At the HSE06 level, Si on the Al site complexed with Ca on the Al site in AlN (aluminum nitride) (charge +1, spin 1/2, about C1 symmetry, nucleus: Al with 4 N at 1.86 to 1.90 Å, 1.9 Å from the atom with the most spin, the higher in isotropic coupling's size of 2 such) shows a quadrupole coupling eQVzz/h of ²⁷Al of 6.21 MHz, a field-gradient asymmetry η of 0.72, a net spin on the atom (in its Voronoi cell) of -0.005 electrons, a net s spin on the atom (in its PAW sphere) of -0.003 electrons, a net p spin on the atom (in its PAW sphere) of -0.006 electrons and a net d spin on the atom (in its PAW sphere) of 0.003 electrons. According to HSE06, Mo on the Al site in corundum (alumina) (charge +2, spin 1/2, about C1 symmetry, nucleus: Al with 6 O at 1.80 to 2.06 Å, 2.89 Å from the atom with the most spin) has a quadrupole coupling eQVzz/h of ²⁷Al of -3.30 MHz, a field-gradient asymmetry η of 0.31, a net spin on the atom (in its Voronoi cell) of 0.004 electrons, a net s spin on the atom (in its PAW sphere) of 0.002 electrons and a net p spin on the atom (in its PAW sphere) of 0.001 electrons.